Relaxed structures from a DFT study of these cases:
- a Ga vacancy with added 2 H near the interface of amorphous Al2O3 on amorphous InGaZnO4
- a Ga vacancy near the interface of amorphous Al2O3 on amorphous InGaZnO4

They can include metastable forms and reference structures, such as a clean host or a free molecule. Learned potentials proposed many of the starting structures, and made any amorphous part.

A periodic cell (Al52Ga19H2In20O158Zn20, charge +1), relaxed in r2SCAN:
271
Lattice="11 0 0 0 11 0 0 0 25.6374" pbc="T T T"
O 7.594 9.479 0.229
Ga 8.302 3.744 0.312
O 0.291 9.914 0.256
In 2.583 3.94 0.49
Zn 6.935 0.245 0.665
Zn 3.559 0.516 0.659
O 5.711 7.182 0.666
Ga 5.702 5.294 1.092
O 8.967 5.326 1.086
In 10.947 6.136 1.146
In 3.577 7.496 1.104
O 1.391 7.707 1.134
In 9.424 9.079 1.08
O 5.87 3.215 1.184
O 3.847 5.369 1.328
O 3.086 2.184 1.616
O 9.08 2.655 1.613
Zn 10.984 2.885 1.641
O 3.364 9.786 1.582
O 0.413 0.966 1.757
Zn 1.485 9.623 1.858
O 0.92 4.473 2.177
O 5.838 0.275 2.338
O 8.828 10.564 2.521
Ga 5.819 2.099 2.585
O 9.658 7.518 2.557
O 6.39 5.539 2.894
Zn 8.443 5.796 2.945
Ga 10.401 0.287 3.124
O 4.28 7.673 3.129
Ga 2.836 1.992 3.408
Zn 8.845 2.841 3.514
O 0.427 9.706 3.519
In 4.307 9.859 3.478
O 1.087 6.722 3.751
O 7.157 2.063 3.864
O 4.583 2.66 3.883
Zn 4.973 4.668 3.981
Ga 1.338 4.87 3.958
Ga 10.748 7.964 3.998
O 2.908 0.32 4.106
In 7.406 10.895 4.168
O 9.321 4.53 4.25
O 1.64 2.985 4.35
Zn 2.891 7.125 4.381
In 6.012 7.294 4.354
O 6.06 9.352 4.432
O 10.091 1.426 4.535
O 3.197 5.17 4.596
Zn 1.64 10.167 5.047
O 7.906 6.888 5.074
O 3.02 8.843 5.224
Ga 5.652 2.373 5.511
Zn 0.059 2.897 5.614
O 6.112 4.181 5.585
O 8.736 10.061 5.599
O 10.667 8.112 5.803
O 6.432 0.796 5.912
O 0.792 4.847 5.868
In 8.281 4.976 5.967
O 5.027 6.81 6.205
In 2.703 3.948 6.32
In 9.772 0.493 6.635
O 4.038 2.273 6.581
Zn 0.308 6.49 6.725
In 8.657 8.221 6.68
O 0.845 10.686 6.758
O 9.646 2.595 7.035
In 3.889 8.299 7.071
Zn 2.647 0.801 7.2
O 1.414 2.439 7.153
Zn 5.646 5.322 7.348
O 9.441 6.252 7.377
O 4.084 10.36 7.552
O 1.777 7.589 7.651
In 6.257 10.762 7.665
O 7.427 4.484 7.814
Ga 0.774 9.165 7.843
O 6.93 8.739 7.858
O 3.885 4.471 8.038
O 8.279 0.401 8.202
Ga 4.269 2.588 8.495
In 8.002 2.57 8.499
O 10.039 8.963 8.486
O 5.985 1.925 8.566
In 0.172 2.961 8.762
Zn 8.656 5.487 9.017
O 3.179 1.131 9.199
O 4.19 8.301 9.215
O 10.696 1.022 9.438
O 5.759 5.915 9.384
O 1.797 9.642 9.399
O 9.43 3.788 9.649
Ga 3.716 10.127 9.601
Zn 2.22 7.569 9.699
In 6.267 7.882 9.696
Ga 4.168 5.167 9.849
O 1.641 3.812 9.949
O 5.644 10.696 9.864
Zn 1.37 0.41 10.05
Ga 9.98 7.966 10.07
In 9.023 10.968 10.129
O 8.342 7.051 10.181
O 4.435 3.329 10.332
O 0.396 6.893 10.353
Zn 5.914 1.709 10.585
O 7.888 1.681 10.612
O 6.475 9.822 10.728
O 3.015 6.193 10.8
Ga 2.791 2.862 11.13
O 9.797 9.424 11.257
In 1.142 5.255 11.51
O 1.951 1.335 11.587
O 3.526 9.809 11.608
In 9.148 2.896 11.713
Zn 8.001 6.424 12.029
O 5.19 1.315 12.298
O 10.9 3.692 12.277
O 6.149 7.504 12.26
O 8.089 4.609 12.379
H 5.214 7.274 12.408
Zn 5.188 10.37 12.395
O 2.748 4.056 12.515
H 3.305 6.884 12.568
O 10.038 1.023 12.724
Ga 0.861 1.251 13.017
Ga 9.969 9.111 13.092
Ga 2.488 9.256 13.09
O 3.47 7.535 13.277
O 8.538 7.863 13.271
O 0.702 8.368 13.289
O 0.632 5.665 13.572
Ga 5.977 2.105 13.691
O 7.815 2.278 13.777
Zn 3.976 4.341 13.83
O 1.606 10.78 13.831
Ga 6.841 8.31 13.868
O 5.851 3.927 13.95
Al 7.767 4.141 14.045
O 6.331 10.09 13.996
Al 0.089 4.054 14.056
O 0.942 2.506 14.309
Al 0.705 7.083 14.529
O 9.608 9.993 14.654
In 9.323 1.098 14.782
O 9.456 3.912 14.841
O 3.25 9.283 14.945
O 7.495 5.667 14.995
Al 3.715 7.56 15.241
O 5.356 1.449 15.345
O 4.14 5.744 15.284
O 5.767 7.609 15.269
O 2.042 6.848 15.605
O 10.305 7.283 15.578
Al 2.052 10.455 15.552
Al 6.216 10.904 15.6
O 3.155 3.464 15.693
Al 5.847 5.735 15.795
Al 1.41 2.534 16.038
O 0.74 4.308 15.999
Al 8.752 6.51 15.981
Al 2.442 5.128 16.059
Al 9.922 9.001 16.13
O 7.829 0.351 16.176
O 2.301 1.034 16.245
O 8.231 8.238 16.307
O 0.609 9.66 16.306
O 10.547 1.922 16.45
Al 4.644 2.764 16.394
Al 9.8 3.603 16.658
O 5.779 4.122 16.704
O 5.595 9.752 16.763
Al 6.572 8.212 16.941
O 8.082 2.854 17.227
O 8.953 5.19 17.168
O 3.971 7.696 17.256
O 6.647 6.379 17.385
Al 7.289 4.391 17.609
O 2.817 10.206 17.642
Al 7.901 1.183 17.744
O 2.538 5.257 17.816
Al 4.258 9.327 17.831
O 4.32 1.989 17.91
O 1.577 2.621 17.993
Al 1.08 9.616 18.016
Al 2.672 1.08 18.104
Al 2.781 6.912 18.336
O 10.201 9.121 18.404
O 10.351 3.545 18.466
O 1.415 7.986 18.543
O 6.498 0.557 18.621
Al 10.91 1.812 18.597
Al 1.183 4.333 18.628
O 9.347 0.826 18.698
O 6.786 8.517 18.703
O 0.917 0.23 18.769
O 0.146 5.778 18.848
Al 9.486 5.08 19.202
Al 7.235 6.8 19.157
Al 10.734 7.468 19.235
O 7.506 4.772 19.325
O 8.978 6.874 19.317
Al 5.145 1.544 19.459
O 4.585 9.358 19.618
Al 9.502 10.305 19.588
Al 6.408 9.989 19.784
O 3.367 0.915 19.852
O 3.491 6.75 19.942
O 1.899 4.259 20.324
O 0.48 1.933 20.392
O 6.02 2.826 20.44
O 5.979 6.408 20.358
O 8.029 10.194 20.481
Al 1.006 0.213 20.673
Al 6.179 4.642 20.797
Al 4.871 7.78 20.753
O 2.109 9.779 20.822
O 5.591 0.376 20.859
O 9.803 4.734 20.924
Al 3.79 10.507 20.925
O 0.147 7.506 20.965
O 10.487 10.352 21.012
Al 2.971 5.487 21.058
O 6.229 8.807 21.441
Al 1.308 3.009 21.459
O 4.398 4.582 21.629
Al 6.622 1.679 21.815
Al 0.073 5.815 21.8
Al 1.696 8.196 21.762
O 3.634 8.245 22.013
O 1.839 6.291 22.146
Al 7.622 9.637 22.117
O 8.294 2.352 22.239
O 7.219 4.867 22.302
Al 8.909 4.211 22.384
O 1.012 0.493 22.485
O 2.705 2.469 22.484
O 0.435 3.972 22.625
O 3.886 10.949 22.739
Al 10.632 10.253 22.83
Al 4.157 3.379 22.914
O 7.002 0.112 22.991
O 9.088 9.089 22.961
O 5.63 2.416 23.118
O 9.802 5.967 23.07
Al 2.476 0.861 23.287
O 0.794 8.88 23.263
O 5.046 6.439 23.597
Al 4.157 7.904 23.647
Al 6.6 5.76 23.717
Al 5.365 10.828 23.73
Al 9.288 7.48 23.76
Al 8.729 1.731 23.864
O 10.025 0.533 24.163
O 9.329 3.553 24.203
O 7.595 7.173 24.199
Al 0.118 3.922 24.328
O 5.375 9.125 24.25
O 4.071 3.477 24.681
O 2.839 8.038 24.775
O 2.151 0.523 24.945
Al 5.728 2.651 25.019
Al 1.059 8.405 25.012
O 6.698 4.602 25.099
O 5.208 0.813 25.215
O 7.519 1.953 25.169
O 1.009 5.142 25.207
O 10.279 7.675 25.224
Al 6.569 8.223 25.214
O 0.592 2.568 25.35
Al 0.454 0.736 25.51

A periodic cell (Al52Ga19H2In20O158Zn20, charge -1), relaxed in r2SCAN:
271
Lattice="11 0 0 0 11 0 0 0 25.6374" pbc="T T T"
O 7.592 9.494 0.231
O 0.3 9.924 0.246
Ga 8.288 3.767 0.305
In 2.571 3.949 0.488
Zn 6.886 0.251 0.645
Zn 3.622 0.533 0.707
O 5.713 7.174 0.651
Ga 5.687 5.29 1.11
O 8.944 5.362 1.06
In 3.573 7.511 1.11
O 1.385 7.715 1.126
In 9.424 9.1 1.106
O 5.889 3.243 1.185
In 10.94 6.148 1.16
O 3.832 5.387 1.308
O 3.074 2.218 1.614
O 9.075 2.685 1.584
O 3.367 9.756 1.551
O 0.413 0.968 1.738
Zn 10.982 2.882 1.657
Zn 1.498 9.639 1.864
O 5.635 0.351 2.164
O 0.9 4.483 2.183
Ga 5.821 2.111 2.594
O 9.683 7.519 2.563
O 8.852 10.537 2.579
O 6.378 5.548 2.905
Zn 8.433 5.801 2.933
Ga 10.433 0.29 3.137
O 4.292 7.686 3.128
Ga 2.855 2.022 3.415
In 4.374 9.893 3.431
Zn 8.839 2.828 3.502
O 0.472 9.716 3.538
O 1.125 6.726 3.744
O 7.169 1.976 3.85
O 4.598 2.686 3.888
O 2.926 0.316 4.028
Ga 1.331 4.862 3.974
Ga 10.789 7.969 4.003
Zn 4.988 4.683 4.068
O 9.266 4.544 4.219
O 6.22 9.364 4.179
O 1.631 2.98 4.345
In 6.042 7.326 4.328
O 10.056 1.491 4.438
Zn 2.92 7.143 4.41
In 7.553 10.921 4.362
O 3.19 5.182 4.629
O 7.911 6.909 5.102
Zn 1.72 10.201 5.072
O 3.104 8.868 5.232
Ga 5.606 2.349 5.561
Zn 0.036 2.745 5.625
O 6.153 4.141 5.6
O 10.683 8.09 5.8
O 8.846 10.117 5.781
O 6.225 0.679 5.889
O 0.741 4.824 5.851
In 8.286 4.98 5.968
O 5.059 6.84 6.174
In 2.643 4.01 6.383
O 3.974 2.359 6.564
Zn 0.314 6.475 6.722
In 8.65 8.214 6.725
O 0.903 10.645 6.788
In 9.825 0.331 7.141
O 1.353 2.439 7.138
O 9.62 2.471 7.088
In 3.942 8.319 7.11
Zn 2.573 0.871 7.34
Zn 5.707 5.424 7.387
O 9.461 6.244 7.37
O 1.85 7.523 7.643
O 3.888 10.403 7.601
O 7.453 4.523 7.832
O 6.856 8.769 7.842
Ga 0.877 9.094 7.814
In 6.071 10.839 7.799
O 3.922 4.615 8.042
O 8.074 0.351 8.338
O 5.994 2.045 8.398
Ga 4.313 2.747 8.441
O 10.124 8.904 8.435
In 7.992 2.572 8.535
In 0.151 2.8 8.824
Zn 8.704 5.486 9.027
O 3.132 1.48 9.232
O 4.192 8.319 9.247
O 10.466 0.824 9.294
O 5.868 6.063 9.414
O 1.784 9.616 9.439
O 9.439 3.748 9.663
Ga 3.644 10.17 9.676
Zn 2.337 7.532 9.757
In 6.335 8.075 9.799
O 1.595 3.808 9.87
Ga 4.339 5.22 9.919
O 5.365 10.844 9.857
Ga 10.123 7.965 10.064
O 8.514 7.042 10.186
O 4.537 3.397 10.307
In 8.569 10.834 10.323
O 0.539 6.896 10.408
Zn 0.711 10.871 10.411
Zn 5.784 1.728 10.518
O 7.773 1.759 10.666
Ga 2.756 2.614 10.816
O 3.14 6.154 10.914
O 7.194 9.498 11.143
O 10.152 9.543 11.2
O 1.607 1.244 11.384
In 1.284 5.155 11.503
O 3.576 9.81 11.646
In 9.118 2.932 11.712
Zn 8.017 6.402 11.969
Zn 5.511 10.355 11.967
O 5.178 1.272 12.3
O 10.777 3.912 12.306
O 6.136 7.346 12.287
O 2.739 3.697 12.359
O 7.983 4.591 12.368
H 5.256 6.996 12.485
H 3.326 6.925 12.6
O 10.019 1.13 12.739
Ga 0.876 1.285 13.02
Ga 10.019 9.038 13.013
Ga 2.581 9.309 13.116
O 8.577 7.824 13.236
O 3.437 7.549 13.342
O 0.754 8.348 13.299
Ga 5.946 2.076 13.671
Zn 3.865 4.18 13.732
O 1.029 5.563 13.679
Ga 6.84 8.337 13.755
O 1.604 10.806 13.842
O 7.783 2.297 13.851
O 5.772 3.9 13.967
Al 7.716 4.135 14.039
O 6.366 10.089 13.97
Al 0.091 4.102 14.059
O 0.93 2.552 14.295
Al 0.82 7.061 14.51
O 9.617 9.982 14.538
In 9.3 1.083 14.762
O 9.456 4.02 14.834
O 7.456 5.639 14.999
O 3.237 9.299 14.993
O 4.097 5.728 15.231
Al 3.728 7.567 15.249
O 5.777 7.605 15.242
O 5.355 1.434 15.356
O 10.322 7.228 15.444
Al 2.014 10.447 15.572
Al 6.222 10.884 15.556
O 3.126 3.45 15.674
O 2.048 6.908 15.727
Al 5.802 5.724 15.757
Al 8.776 6.461 15.905
Al 9.92 8.952 15.95
Al 1.38 2.54 16.037
Al 2.439 5.138 16.029
O 0.715 4.306 16.07
O 7.842 0.324 16.17
O 2.249 1.03 16.254
O 8.281 8.194 16.294
O 0.542 9.656 16.322
O 10.518 1.935 16.413
Al 4.634 2.76 16.371
Al 9.799 3.623 16.645
O 5.746 4.129 16.709
O 5.607 9.75 16.747
Al 6.589 8.199 16.899
O 8.067 2.87 17.202
O 8.954 5.208 17.167
O 4.009 7.693 17.257
O 6.632 6.373 17.377
Al 7.274 4.418 17.582
O 2.786 10.194 17.638
Al 7.904 1.192 17.719
O 2.553 5.244 17.802
Al 4.253 9.337 17.798
O 4.295 1.984 17.894
O 1.555 2.616 18.002
Al 1.029 9.606 18.042
Al 2.647 1.075 18.101
Al 2.781 6.913 18.293
O 10.331 3.545 18.468
O 1.417 7.976 18.542
O 10.239 9.127 18.549
O 6.499 0.571 18.605
Al 10.903 1.826 18.626
Al 1.177 4.345 18.595
O 9.34 0.844 18.704
O 6.806 8.528 18.674
O 0.908 0.241 18.784
O 0.139 5.782 18.853
Al 7.234 6.811 19.132
Al 9.477 5.082 19.204
O 7.501 4.768 19.311
O 8.972 6.867 19.342
Al 10.729 7.473 19.262
Al 5.138 1.549 19.436
O 4.585 9.368 19.594
Al 9.503 10.335 19.624
O 3.355 0.917 19.845
Al 6.409 9.996 19.755
O 3.488 6.761 19.915
O 1.896 4.267 20.305
O 5.978 6.418 20.334
O 0.477 1.945 20.415
O 6.013 2.832 20.419
O 8.016 10.214 20.481
Al 1.005 0.226 20.695
Al 4.865 7.786 20.728
O 5.583 0.383 20.839
Al 6.178 4.651 20.77
O 2.095 9.781 20.819
O 9.805 4.728 20.929
Al 3.784 10.508 20.909
Al 2.97 5.499 21.026
O 0.143 7.504 20.988
O 10.467 10.411 21.059
O 6.224 8.81 21.423
Al 1.323 3.029 21.457
O 4.395 4.595 21.599
Al 6.613 1.687 21.8
Al 0.079 5.812 21.811
Al 1.692 8.2 21.766
O 3.636 8.255 21.998
O 1.853 6.296 22.137
Al 7.614 9.641 22.108
O 8.288 2.356 22.23
O 7.214 4.883 22.281
Al 8.894 4.216 22.377
O 1.036 0.497 22.508
O 2.718 2.481 22.476
O 0.465 3.998 22.629
O 3.885 10.949 22.719
Al 4.161 3.409 22.902
Al 10.633 10.272 22.857
O 6.987 0.116 22.971
O 9.078 9.098 22.963
O 5.639 2.459 23.091
O 9.801 5.976 23.072
Al 2.499 0.878 23.305
O 0.789 8.886 23.267
O 5.04 6.438 23.567
Al 4.154 7.902 23.636
Al 6.595 5.769 23.704
Al 5.358 10.823 23.709
Al 9.285 7.491 23.764
Al 8.731 1.747 23.861
O 10.026 0.549 24.162
O 9.33 3.563 24.182
O 7.587 7.182 24.189
O 5.376 9.123 24.243
Al 0.116 3.937 24.326
O 4.071 3.504 24.669
O 2.834 8.029 24.76
O 2.188 0.547 24.965
Al 5.732 2.678 25
Al 1.056 8.41 25.019
O 5.194 0.846 25.147
O 6.692 4.601 25.071
O 7.513 1.962 25.152
O 0.995 5.159 25.209
O 10.266 7.694 25.23
Al 6.572 8.23 25.218
O 0.596 2.581 25.34
Al 0.483 0.748 25.517

A periodic cell (Al52Ga19H2In20O158Zn20, net moment 1 μB), relaxed in r2SCAN:
271
Lattice="11 0 0 0 11 0 0 0 25.6374" pbc="T T T"
O 7.598 9.483 0.232
Ga 8.294 3.752 0.328
O 0.304 9.924 0.262
In 2.576 3.946 0.488
Zn 6.938 0.251 0.673
Zn 3.575 0.532 0.681
O 5.716 7.178 0.672
Ga 5.697 5.29 1.105
O 8.954 5.34 1.094
In 3.575 7.498 1.111
O 1.391 7.715 1.138
In 9.43 9.092 1.093
O 5.891 3.224 1.193
In 10.941 6.148 1.161
O 3.843 5.372 1.315
O 3.08 2.204 1.616
O 9.077 2.668 1.624
O 3.38 9.784 1.57
Zn 10.984 2.893 1.659
O 0.411 0.976 1.763
Zn 1.502 9.634 1.871
O 0.915 4.489 2.185
O 5.833 0.309 2.318
O 8.844 10.573 2.525
Ga 5.85 2.119 2.611
O 9.672 7.526 2.565
O 6.38 5.527 2.906
Zn 8.443 5.801 2.965
Ga 10.417 0.287 3.144
O 4.252 7.664 3.133
Ga 2.843 2.014 3.413
Zn 8.867 2.827 3.538
O 0.454 9.715 3.535
In 4.327 9.864 3.472
O 1.099 6.731 3.766
O 7.178 2.053 3.906
O 4.589 2.675 3.881
Zn 4.971 4.666 4.032
Ga 1.342 4.876 3.971
Ga 10.763 7.978 4.009
O 2.906 0.32 4.051
In 7.417 10.895 4.19
O 1.63 2.992 4.345
O 9.319 4.532 4.253
In 6.005 7.273 4.34
O 6.128 9.304 4.275
Zn 2.893 7.144 4.425
O 10.094 1.426 4.543
O 3.193 5.182 4.626
O 7.899 6.876 5.075
Zn 1.681 10.208 5.075
O 3.063 8.875 5.243
Ga 5.617 2.357 5.54
Zn 0.06 2.873 5.629
O 6.122 4.161 5.608
O 8.753 10.066 5.598
O 6.19 0.665 5.819
O 10.663 8.116 5.809
O 0.776 4.85 5.873
In 8.287 4.971 5.979
O 5.024 6.842 6.204
In 2.672 4.003 6.382
O 3.991 2.338 6.577
In 9.767 0.458 6.718
Zn 0.302 6.498 6.735
In 8.633 8.228 6.683
O 0.835 10.681 6.771
O 9.638 2.568 7.042
In 3.899 8.331 7.114
O 1.381 2.436 7.157
Zn 2.584 0.866 7.327
Zn 5.682 5.394 7.369
O 9.442 6.26 7.367
O 3.924 10.418 7.617
O 1.801 7.583 7.655
In 6.13 10.826 7.709
O 7.441 4.519 7.835
O 6.867 8.781 7.822
Ga 0.794 9.15 7.833
O 3.916 4.569 8.049
O 8.165 0.396 8.144
O 6.018 1.991 8.408
In 8.019 2.584 8.505
Ga 4.334 2.696 8.45
O 10.057 8.915 8.463
In 0.159 2.803 8.824
Zn 8.698 5.494 9.025
O 3.221 1.356 9.295
O 4.181 8.348 9.251
O 10.483 0.884 9.389
O 5.828 6.021 9.399
O 1.769 9.634 9.437
O 9.453 3.771 9.649
Zn 2.287 7.547 9.735
In 6.298 8.011 9.73
Ga 3.647 10.206 9.669
O 1.645 3.749 9.88
Ga 4.291 5.19 9.906
O 5.474 10.824 9.856
Ga 10.085 7.949 10.069
In 8.704 10.85 10.113
O 8.441 7.068 10.178
O 4.552 3.368 10.296
O 0.49 6.865 10.388
Zn 0.764 10.925 10.422
Zn 5.866 1.749 10.536
O 7.828 1.726 10.598
Ga 2.806 2.595 10.87
O 3.099 6.163 10.865
O 7.043 9.681 10.89
O 10.092 9.533 11.19
O 1.691 1.224 11.45
In 1.274 5.134 11.484
O 3.575 9.835 11.643
In 9.135 2.897 11.698
Zn 7.991 6.403 11.972
Zn 5.413 10.387 12.127
O 6.119 7.459 12.241
O 5.183 1.32 12.289
O 10.808 3.847 12.289
O 8.015 4.591 12.348
O 2.786 3.746 12.36
H 5.203 7.185 12.414
H 3.298 6.908 12.602
O 10.042 1.117 12.765
Ga 10.018 9.081 13.014
Ga 0.888 1.28 13.052
Ga 2.561 9.305 13.12
O 8.538 7.893 13.164
O 3.46 7.554 13.316
O 0.747 8.356 13.28
O 0.973 5.577 13.637
Ga 5.944 2.117 13.68
O 7.785 2.298 13.811
Zn 3.875 4.224 13.76
Ga 6.83 8.321 13.798
O 1.608 10.795 13.865
O 5.796 3.94 13.971
Al 0.096 4.089 14.048
Al 7.745 4.143 14.024
O 6.342 10.092 13.954
O 0.97 2.565 14.3
Al 0.794 7.061 14.493
O 9.61 9.989 14.552
In 9.299 1.097 14.77
O 9.463 3.986 14.824
O 7.481 5.662 14.972
O 3.248 9.292 14.984
O 4.102 5.731 15.236
O 5.776 7.6 15.24
O 5.346 1.443 15.345
Al 3.72 7.561 15.251
O 10.301 7.238 15.431
Al 2.034 10.441 15.596
Al 6.21 10.893 15.557
O 3.134 3.461 15.689
Al 5.819 5.706 15.739
O 2.039 6.898 15.692
Al 8.766 6.473 15.934
Al 1.392 2.543 16.045
Al 2.432 5.141 16.045
Al 9.921 8.961 15.962
O 0.716 4.311 16.064
O 7.829 0.332 16.161
O 2.267 1.034 16.259
O 8.27 8.21 16.289
O 0.55 9.648 16.323
O 10.531 1.932 16.412
Al 4.632 2.761 16.385
Al 9.812 3.619 16.645
O 5.761 4.122 16.701
O 5.603 9.746 16.74
Al 6.585 8.197 16.909
O 8.076 2.858 17.202
O 8.957 5.197 17.161
O 4.003 7.688 17.257
O 6.649 6.369 17.363
Al 7.282 4.402 17.587
O 2.788 10.186 17.624
Al 7.903 1.183 17.724
O 2.55 5.25 17.811
Al 4.255 9.332 17.806
O 4.304 1.982 17.905
O 1.561 2.617 18.007
Al 1.03 9.599 18.045
Al 2.652 1.073 18.109
Al 2.788 6.911 18.316
O 10.334 3.541 18.47
O 10.237 9.119 18.542
O 6.5 0.56 18.611
Al 10.906 1.82 18.627
Al 1.18 4.341 18.611
O 1.422 7.972 18.551
O 9.345 0.831 18.698
O 6.8 8.518 18.678
O 0.917 0.235 18.784
O 0.14 5.776 18.861
Al 7.235 6.8 19.136
Al 9.481 5.074 19.212
O 7.503 4.761 19.313
O 8.973 6.86 19.337
Al 10.73 7.467 19.268
Al 5.142 1.54 19.449
O 4.585 9.36 19.599
Al 9.502 10.325 19.625
O 3.362 0.907 19.85
Al 6.409 9.987 19.766
O 3.493 6.751 19.932
O 1.899 4.262 20.318
O 5.98 6.407 20.339
O 0.478 1.939 20.413
O 6.016 2.822 20.437
O 8.017 10.208 20.489
Al 1.006 0.219 20.694
Al 4.87 7.778 20.738
O 5.586 0.372 20.85
Al 6.18 4.642 20.782
O 2.1 9.778 20.83
O 9.804 4.724 20.937
Al 3.79 10.5 20.924
Al 2.974 5.49 21.046
O 0.144 7.498 20.995
O 10.471 10.398 21.056
O 6.228 8.801 21.428
Al 1.319 3.02 21.463
O 4.401 4.586 21.62
Al 6.617 1.674 21.814
Al 0.08 5.807 21.817
Al 1.695 8.196 21.773
O 3.64 8.252 22.007
O 1.853 6.291 22.149
Al 7.614 9.635 22.117
O 8.29 2.351 22.244
O 7.214 4.873 22.295
Al 8.897 4.211 22.388
O 1.027 0.498 22.506
O 2.717 2.475 22.482
O 0.458 3.986 22.636
O 3.89 10.949 22.741
Al 4.166 3.391 22.914
Al 10.633 10.266 22.856
O 6.99 0.109 22.987
O 9.081 9.092 22.97
O 5.636 2.426 23.116
O 9.803 5.966 23.082
Al 2.491 0.872 23.3
O 0.794 8.886 23.274
O 5.042 6.436 23.592
Al 4.158 7.903 23.645
Al 6.598 5.762 23.716
Al 5.363 10.825 23.738
Al 9.288 7.484 23.767
Al 8.734 1.743 23.872
O 10.027 0.543 24.176
O 9.329 3.558 24.202
O 7.592 7.173 24.201
Al 0.115 3.936 24.334
O 5.379 9.12 24.253
O 4.075 3.483 24.682
O 2.84 8.036 24.773
O 2.165 0.544 24.959
Al 5.733 2.658 25.021
Al 1.061 8.41 25.023
O 6.696 4.6 25.093
O 5.208 0.822 25.21
O 7.523 1.956 25.172
O 1 5.157 25.214
O 10.275 7.686 25.232
Al 6.573 8.223 25.224
O 0.59 2.582 25.357
Al 0.466 0.748 25.525
